crystal, case, functional, remark, result
amorphous SiO₂ with 4.1 OH per 100 Å² of surface, "reaction O-[C3H9Si]* + MoCp2H2 → O-MoH(C5H5)2* + [C3H9Si]H (MoCp2H2 = bis(cyclopentadienyl)dihydridomolybdenum) at a full inhibitor layer of (dimethylamino)trimethylsilane (bound by SiMe3(NMe2) + H* → SiC3H9* + C2H7N; 2.8 per nm²), 1.45 nm² supercell", HSE06-D3(BJ)//r²SCAN+rVV10, not checked against measurements; a spectator ligand has slipped on or left its metal; one patch of a glass that a learned potential made; the slab has a lower form, apparent activation energy relative to the separated reactants 3.22 eV; activation barrier relative to the adsorbed state 3.86 eV
bare (110) face of tungsten, "reaction [C4H7O]* + Mo(NtBu)2(NMe2)2 → NMe2* + [C4H7O]Mo(NtBu)2(NMe2)* (Mo(NtBu)2(NMe2)2 = bis(tert-butylimido)bis(dimethylamido)molybdenum) at a full inhibitor layer of butanal (bound by butanal → C4H7O* + ½ H2; 4.0 per nm²), 1.48 nm² supercell", r²SCAN+rVV10, not checked against measurements; a higher saddle may lie on the way; the top may be a constrained point on the way into the layer, apparent activation energy relative to the separated reactants 2.85 eV; activation barrier relative to the adsorbed state 3.58 eV
amorphous Al2O3 with 7.2 OH per nm², "reaction O-H* + AlMe2(OiPr) → O-AlMe2* + iPrOH (AlMe2(OiPr) = isopropoxodimethylaluminium) at a full inhibitor layer of bis(dimethylamino)dimethylsilane (bound by SiMe2(NMe2)2 + H* → SiC4H12N* + C2H7N; 1.8 per nm²), 1.11 nm² cell", rev-vdW-DF2//r²SCAN+rVV10, not checked against measurements; one patch of a glass that a learned potential made; the slab has a lower form, "apparent activation energy relative to the separated reactants -0.35 eV; activation barrier relative to the adsorbed state 1.33 eV; ETS(inhibited) − ETS(uninhibited), each at its best site 1.81 eV; reaction energy before product desorption, relative to the separated reactants -0.83 eV; energy of the separated products relative to the separated reactants -0.49 eV"
amorphous HfO2 with 6.7 OH per nm², "reaction O-H* + Hf(NEtMe)4 → O-Hf(NEtMe)3* + HNEtMe (Hf(NEtMe)4 = tetrakis(ethylmethylamido)hafnium) at a full inhibitor layer of bis(dimethylamino)dimethylsilane (bound by SiMe2(NMe2)2 + H* → SiC4H12N* + C2H7N; 1.7 per nm²), 1.19 nm² cell", ωB97M-V//r²SCAN+rVV10, "not checked against measurements; a surface atom is drawn up, over an unknown barrier; an unconfirmed saddle; one patch of a glass that a learned potential made", "apparent activation energy relative to the separated reactants 0.60 eV; activation barrier relative to the adsorbed state 1.77 eV; ETS(inhibited) − ETS(uninhibited), each at its best site 2.85 eV"
bare (111) face of copper, "reaction [C6H6N]* + CoCp2 → C5H5* + [C6H6N]Co(C5H5) (CoCp2 = bis(cyclopentadienyl)cobalt) at a full inhibitor layer of aniline (bound by aniline → C6H6N* + ½ H2; 5.4 per nm²), 1.48 nm² supercell", rev-vdW-DF2//r²SCAN+rVV10, "not checked against measurements; a surface atom is drawn up, over an unknown barrier; an inhibitor lifts off the surface, over an unknown barrier; from a constrained structure, not a true saddle", apparent activation energy relative to the separated reactants 2.60 eV; activation barrier relative to the adsorbed state 3.22 eV
bare (0001) face of ruthenium, "reaction HBpin → C6H12BO2* + H* (by C-H scission; HBpin = pinacolborane), 1.01 nm² supercell", RPBE//r²SCAN+rVV10, r2SCAN+rVV10 missed its lab check on barriers; other bonds change too, apparent activation energy relative to the separated reactants 0.89 eV; largest step barrier relative to a minimum on the path 0.79 eV
hydroxylated m-ZrO₂(-111) with 4.5 bridging OH groups per nm², "reaction O-Zr(C5H5)(NMe2)2* + O3 → O-Zr(NMe2)2(C5H5O3)* (oxidant's insertion; following O-H* + ZrCp(NMe2)3 → O-Zr(C5H5)(NMe2)2* + HNMe2; the grafted Zr is bonded to two O of the surface), 1.33 nm² surface cell", HSE06-D3(BJ)//r²SCAN+rVV10, not checked against measurements; a higher saddle may lie on the way; one determinant describes ozone poorly, TS energy vs. separated reactants 0.33 eV; reverse barrier 1.52 eV
"β-Si₃N₄ (0001) surface with NH₂ and NH densities of 6.0 and 6.0 nm⁻², respectively", "reaction N-H* + HfBr4 → N-HfBr3* + HBr (first ligand exchange), 1.50 nm² surface cell", RPBE//r²SCAN+rVV10, r2SCAN+rVV10 missed its lab check on barriers; a lower path may exist, TS energy vs. separated reactants 1.04 eV; activation energy of the reverse reaction starting from an intermediate 0.46 eV
TiO₂ in non-crystalline form, "reaction Ti-O + H2 → Ti-H + H-O of one molecule with one Ti-O bond, for one 1.82 Å Ti–O bond selected for low product energy, attacked Ti coordinated by 5 O, leaving O by 2 Ti, Ti–O–Ti angle 146°", r²SCAN+rVV10, "barely checked against measurements; a learned potential made the glass; other bonds change too; probably about 0.2 eV too low, to judge by coupled cluster on molecules; the search is unsure in glasses with a metal; reducing the cations instead may be far more favourable; the attacked bond doesn't fully break", relative TS energy ΔETS (w.r.t. the gas-phase reactant and guest-free glass) 1.43 eV; barrier height from the molecule's lowest-energy configuration adjacent to the bond 0.74 eV
"TiN (100), bare", "reaction Hf(NMe2)4 → C8H23HfN4* + H* (by C-H scission, on the surface's metal atoms; Hf(NMe2)4 = tetrakis(dimethylamido)hafnium) at a full inhibitor layer of butanethiol (bound by BuSH → C4H9S* + ½ H2; 5.6 per nm²), less one molecule per cell,, 1.78 nm² supercell", r²SCAN+rVV10, "not checked against measurements; from a constrained structure, not a true saddle; the reference layer relaxed to a lower form", "apparent activation energy relative to the separated reactants 2.76 eV; ETS(inhibited) − ETS(uninhibited), each at its best site 4.83 eV"
amorphous Ta₂O₅ with 4.7 OH per 100 Å² of surface, "reaction O-H* + MoCl5 → O-MoCl4* + HCl at a full inhibitor layer of butylphosphonic acid (bound by BuPO3H2 + OH* → PC4H10O3* + H2O; 4.7 per nm²), less one molecule per cell,, 1.27 nm² supercell", optB88-vdW//r²SCAN+rVV10, "not checked against measurements; from a constrained structure, not a true saddle; one patch of a glass that a learned potential made; the reference layer relaxed to a lower form; the slab has a lower form", "apparent activation energy relative to the separated reactants 1.17 eV; activation barrier relative to the adsorbed state 2.45 eV; ETS(inhibited) − ETS(uninhibited), each at its best site 3.27 eV"
bare (110) face of molybdenum, "reaction Hf(MeCp)2Me(OMe) → Hf(MeCp)2Me* + OMe* (Hf(MeCp)2Me(OMe) = methoxo(methyl)bis(methylcyclopentadienyl)hafnium), 1.12 nm² supercell", RPBE//r²SCAN+rVV10, r2SCAN+rVV10 missed its lab check on barriers; a higher saddle may lie on the way; crowded by its periodic images, apparent activation energy relative to the separated reactants 1.48 eV